Q: What does r2SCAN give for a (100)-oriented film of SrScP (~10 Å thick, indexed on the ordered crystal's axes, outermost Sc replaced by Zr)?
A: The density of states N(E) averaged over approximately EF ± 0.2 eV is 0.879 states/eV per atom.

Task: estimate the LDA result for the (010) surface of Zr5In (Cmmm) (13.6 Å film).
Answer: density of states N(E) averaged over approximately EF ± 0.2 eV 1.473 states/eV per atom

Q: What does HISS give for the (100) facet of Ti6C2N (P4_2/mnm) (9.9 Å slab)?
A: The density of states N(E) averaged over approximately EF ± 0.2 eV is 0.395 states/eV per atom.

Task: estimate the HSE06 result for BaZn2Al (R-3m).
Answer: density of states N(E) averaged over approximately EF ± 0.2 eV 0.525 states/eV per atom and mean Fermi velocity ⟨vF⟩ 6.005 10⁵ m/s

Q: What does PBEsol give for the (101) surface of NiAuIn4 (P4/mmm) (14.6 Å film)?
A: The density of states N(E) averaged over approximately EF ± 0.2 eV is 0.444 states/eV per atom.

Q: What does HISS give for the (10-10) facet of Ni5Al (P-62m) (11.2 Å slab)?
A: The density of states N(E) averaged over approximately EF ± 0.2 eV is 0.232 states/eV per atom, the near-EF spin polarization is -12.01 % and the maximum site-projected spin moment is 0.916 μB.

Task: estimate the HISS result for CaRh2GaSi (P4/nmm).
Answer: density of states N(E) averaged over approximately EF ± 0.2 eV 0.242 states/eV per atom

Q: What does vdW-DF3-opt2 give for the (100) facet of CaPt2GeSi (P4/nmm) (8.5 Å slab)?
A: The density of states N(E) averaged over approximately EF ± 0.2 eV is 0.565 states/eV per atom.

Q: What does r2SCAN give for the (010) facet of MnP-type vanadium monosulfide (6.3 Å slab)?
A: The density of states N(E) averaged over approximately EF ± 0.2 eV is 0.943 states/eV per atom.

Q: What does HSE06 give for the (010) facet of PtSbAs (P2_1/c) (9.4 Å slab)?
A: The density of states N(E) averaged over approximately EF ± 0.2 eV is 0.329 states/eV per atom.

Task: estimate the rev-vdW-DF2 result for the (010) surface of CaPtAl (Pbcm) (15.1 Å film).
Answer: density of states N(E) averaged over approximately EF ± 0.2 eV 0.366 states/eV per atom

Task: estimate the HSE06 result for the (100) facet of Pd2PtSn2 (Cmc2_1) (4.3 Å slab).
Answer: density of states N(E) averaged over approximately EF ± 0.2 eV 0.435 states/eV per atom

Q: What does HSE06 give for the (100) facet of Ti4Mo (P2_1/m) (8.9 Å slab)?
A: The density of states N(E) averaged over approximately EF ± 0.2 eV is 0.823 states/eV per atom.

Task: estimate the HSEsol result for the (001) facet of Ti4NiAl7 (Immm) (6.0 Å slab).
Answer: density of states N(E) averaged over approximately EF ± 0.2 eV 0.673 states/eV per atom

Q: What does vdW-DF3-opt2 give for the (10-10) facet of Nb6CN2 (P-31m) (13.8 Å slab)?
A: The density of states N(E) averaged over approximately EF ± 0.2 eV is 0.616 states/eV per atom.

Task: estimate the LDA result for the (010) facet of Ti2AgAl3 (Cmmm) (12.4 Å slab).
Answer: density of states N(E) averaged over approximately EF ± 0.2 eV 0.764 states/eV per atom

Task: estimate the HSE06 result for Ti2NbCN2 (I4mm).
Answer: density of states N(E) averaged over approximately EF ± 0.2 eV 0.273 states/eV per atom

Q: What does HSE06 give for ScZr2Au6 (C2/m)?
A: The density of states N(E) averaged over approximately EF ± 0.2 eV is 0.297 states/eV per atom.

Q: What does r2SCAN give for a (110) film of Zr2AsN (about 8 Å thick ({100} on the underlying cubic axes), with C for the outermost As) (remark: doubtful)?
A: The density of states N(E) averaged over approximately EF ± 0.2 eV is 0.323 states/eV per atom.

Task: estimate the HSE12s result for the (10-10) facet of PtCu2 (P-3m1) (6.9 Å slab).
Answer: density of states N(E) averaged over approximately EF ± 0.2 eV 0.333 states/eV per atom

Q: What does BEEF-vdW give for Y5PtZn4 (P4/mmm)?
A: The density of states N(E) averaged over approximately EF ± 0.2 eV is 0.880 states/eV per atom.

Task: estimate the HSE06 result for the (0001) facet of Ag6Al (R-3) (9.3 Å slab).
Answer: density of states N(E) averaged over approximately EF ± 0.2 eV 0.260 states/eV per atom

Q: What does r²SCAN+SOC give for the (100) facet of Ir3RhIn4 (I4/mmm) (11.4 Å slab)?
A: The density of states N(E) averaged over approximately EF ± 0.2 eV is 0.410 states/eV per atom.

Task: estimate the optPBE-vdW result for the (10-10) surface of RuCoNi2 (R-3m) (6.6 Å film).
Answer: density of states N(E) averaged over approximately EF ± 0.2 eV 1.594 states/eV per atom, near-EF spin polarization -38.46 % and maximum site-projected spin moment 1.829 μB